Q: What does r²SCAN give for Mn5Si3 (space group I4/mcm, #140)?
A: The G-modulus is 71.7 GPa, the modulus of elasticity in tension is 179 GPa, the Poisson coefficient is 0.25, the ρ_calc is 5.91 g/cc, the bulk modulus −V(∂P/∂V) is 118 GPa and the universal anisotropy factor AU is 1.1.
In the lab, Mn5Si3 (P63/mcm) shows a density of 6.02 g/cm³ (X-ray).